Simulation summary

When the Hg–S pair in Ga31In5N36 is calculated with VASP (PBE+U), the capture barrier for holes is 0.00588 eV, the luminescence photon energy is 1.90 eV and the radiative electron capture rate constant is 1.74 10⁻¹³ cm³/s.
When Al17Ga13In6N36:Hg is calculated with VASP (HSE06 on PBE+U geometries), the capture barrier for holes is 0.413 eV, the DLTS signal peak temperature Tp is 545 K and the luminescence photon energy is 2.08 eV.
We ran HSE06 configuration-coordinate curves (equal parabolas), with PBE+U band edges corrected to HSE06 on Be in AlN and found that its capture barrier for holes is 0.0513 eV.
We ran HSE06 configuration-coordinate curves (equal parabolas), with PBE+U band edges corrected to HSE06 on Mg in Al13Ga23N36 and found that its capture barrier for holes is 0.00314 eV.